Calculated properties

NaLiTcO4 (Cmcm) was studied in r²SCAN, where its electron m* (∥ b) equals 8.3 mₑ, its m_e* along a equals 12 mₑ and its electron effective mass along c equals 33 mₑ.